{"formula": "Cd2 F6 Sr1", "sg": "P-31m, No. 162", "xc": "optB88-vdW", "directionally averaged hole effective mass (harmonic mean) [m_0]": 3.469}
{"formula": "MgCu2GeTe2Se2", "sg": "Fmm2", "xc": "AM05", "calculated band-gap energy [eV]": 0.0}